Calculated properties

Q: What does PBEsol on HSE06 geometries give for a Li-for-Ga substitution paired with a Zr-for-Ga substitution in monoclinic Ga₂O₃ (charge 0, spin 1/2, on the Ga site with 4 O at a mean 1.84 Å and the Ga site with 6 O at a mean 2.00 Å, about C1 symmetry, nucleus: Ga with 4 O at 1.83 to 1.86 Å, 3.29 Å from the atom with the most spin) (remark: the isotropic part lacks core polarization)?
A: The gallium-69 contact hyperfine constant is -23.6 MHz and the Ga-69 dipolar hyperfine constant A_dip (A∥ = A_iso + 2A_dip) is 0.72 MHz.

Task: estimate the DFT-HSE06 result for a Pd-for-Zn substitution in MgZnO₂ (#26) (chemically ordered alloy).
Answer: emission FWHM at 300 K for electron capture in charge state +1 0.64 eV